methyl-terminated OSG (SiCOH) with Me/Si ≈ 0.33 (Si₃₀C₁₀O₅₅H₃₀ cell), reaction Si-O + CH3OH → Si-OCH3 + H-O of one molecule with one Si-O bond, one 1.63 Å bond chosen for a low-energy final state, first coordination shell 3 O + 1 C around the attacked Si and 2 Si around the leaving O, whose bond angle is 151° | r2SCAN on r2SCAN+rVV10 geometries (remark: not checked against measurements; the glass is a bond-switching model) | energy of the molecule beside the bond before it reacts (relative to the free gas and the empty glass) 0.12 eV
monoclinic zirconia, scandium–titanium defect pair (Sc_Zr–Ti_Zr), charge 0, spin 1/2, about C1 symmetry, nucleus: Zr with 7 O at 2.06 to 2.26 Å, 2.26 Å from the atom with the most spin | HSE06 (remark: a lower, rearranged state exists; the isotropic part is numerically unsure by about 3 MHz; the isotropic part lacks core polarization) | principal ⁹¹Zr hyperfine value (smallest in size) 8.72 MHz | principal ⁹¹Zr hyperfine value (middle in size) 9.42 MHz | principal ⁹¹Zr hyperfine value (largest in size) 10.4 MHz
alpha-alumina (R3̄c, #167), gallium–vacancy defect pair (Ga_Al–V_O), charge +1, spin 1/2, about C1 symmetry, nucleus: Al with 5 O at 1.83 to 1.94 Å, 3.3 Å from the atom with the most spin | HSE06 (remark: this charge is never the stable one) | quadrupole coupling eQVzz/h of ²⁷Al 8.42 MHz | field-gradient asymmetry η 0.25 | net spin on the atom (in its Voronoi cell) 0.149 electrons | net s spin on the atom (in its PAW sphere) 0.008 electrons | net p spin on the atom (in its PAW sphere) 0.017 electrons | net d spin on the atom (in its PAW sphere) 0.008 electrons
La/P co-substituted Pca2₁ Hf₀.₅Zr₀.₅O₂ (La on 6.25% of cation sites, P on 6.25% of cation sites), mechanically free, single SQS configuration Hf₁₄Zr₁₄La₂P₂O₆₄, uniform polarization flip, spacer layers turn polar and polar layers turn into spacers | LDA (remark: not checked against measurements; the polar phase is strongly distorted; a more distorted form of the stress-free polar phase is lower) | switching barrier 27.0 meV per formula unit | energy of the reversed state relative to the start, with the dopants left in place 18.2 meV per formula unit | spontaneous polarization (half the charge switched along c) 44.5 μC/cm²
lone zirconium atom on a free-standing one-layer 1T-PtS₂ membrane with one missing S atom in the top face, at the minimum-energy position | r2SCAN+rVV10 (remark: at its deepest site the atom has taken the place of one Pt, which it pushed off; a lower state that displaces an atom of the sheet isn't counted) | height above the sheet's mid-plane 0.30 Å | Bader charge of Zr 2.03 e | Hirshfeld moment of Zr 0.00 μB | net spin moment 0.0 μB | shortest Zr-Pt distance 2.43 Å | shortest Zr-S distance 2.54 Å
amorphous Ga-Zn mixed oxide with a molar Ga-to-Zn ratio of 1:1, O atom (bonded to 2 Ga and 1 Zn; 2.75 Å from the defect) at an O vacancy with one H 2.2 Å away (charge -1; as H on metal; the missing O was bonded to 1 Ga and 3 Zn; the metals nearest to the vacant site are Zn at 1.5 Å, Zn at 1.9 Å, Zn at 2.1 Å, Ga at 2.3 Å and Ga at 3.4 Å) | r2SCAN (remark: not checked against measurements; a learned potential made the glass; the structure isn't a minimum in HSE06; metals trap two of the electrons; without the cell's charged background, about 0.2 eV higher per unit of positive charge; with the core hole its sign may differ) | initial-state O 1s binding-energy shift (relative to its element's mean in the defect-free film) -0.17 eV | initial-state O 1s binding-energy shift (relative to the same atom without the defect) 0.19 eV
monoclinic gallium oxide, calcium–vacancy defect pair (Ca_Ga–V_Ga), occupying the Ga(4 O, mean 1.84 Å) and Ga(6 O, mean 2.00 Å) sites, net magnetization 2 μB in charge state +2 and 1 μB in charge state +1, metastable configuration in charge states +2 and +1 | HSE06 (remark: one charge is never the lowest (negative U); the same atoms are lower as another defect; may be a broken-symmetry spin state) | mass-weighted displacement ΔQ between the charge states (+2/+1) 2.55 amu^½ Å | largest displacement of an atom between the charge states (+2/+1) 0.30 Å
the gas-phase dissociative ionization e⁻ + Si(NMe2)2(OMe) → Si(NMe2)2 + OCH3⁺ (rearranged) + 2 e⁻ | CCSD(T)//ωB97X-D3(BJ) (remark: not checked against measurements) | thermochemical threshold energy at 0 K 10.06 eV
substitution step from [NbO(C₆H₅O₂)(OH)₂(H₂O)] + C₆H₆O₂ to [Nb(C₆H₄O₂)(C₆H₅O₂)(OH)₂(H₂O)] + H₂O in water, ligand, in any protonation state: catecholate | PBE0-D3(BJ)/SMD//B3LYP-D4 with 12 explicit outer waters (remark: not checked against measurements, and ωB97M-V/SMD's mean absolute error on binding constants is 2.5 log units) | log10 of the equilibrium constant at 25 °C 2.6
gaseous C2F3Cl, name: chlorotrifluoroethylene | G0W0@ωB97X-D3(BJ)//ωB97X-D3(BJ) (remark: not checked against measurements) | binding energy of occupied level 16 (counted from the highest, with levels of like energy grouped) 40.6 eV
tetragonal P4mm PbTiO₃(001) slab between two Co-terminated CoAl(001) contacts held at the same potential, 16 cation planes thick, ending in TiO2 below and PbO above, CsCl-type CoAl strained to fit the film, abrupt single-domain model, polarized away from the top interface, planes counted from the interface that the polarization points away from | r2SCAN+rVV10 (remark: not checked against measurements) | out-of-plane polar cation-anion offset in cation plane 7 0.37 Å | out-of-plane polar cation-anion offset in cation plane 8 0.29 Å | out-of-plane polar cation-anion offset in cation plane 9 0.37 Å | out-of-plane polar cation-anion offset in cation plane 10 0.29 Å | out-of-plane polar cation-anion offset in cation plane 11 0.37 Å | out-of-plane polar cation-anion offset in cation plane 12 0.28 Å
rhodium aluminide (Pm3̄m, #221), germanium diffusion via vacancies, at an Al lattice site with a paired Al vacancy, rich limits bounded by the pure elements or by spontaneously forming vacancies, no competing compounds included | RPBE on r2SCAN geometries (remark: the same calculation in r2SCAN missed its lab check; an upper bound; diffusion in real samples may be far faster) | activation energy of diffusion with equilibrium vacancies (Rh-rich) 1.68 eV | activation energy of diffusion with equilibrium vacancies (Al-rich) 3.26 eV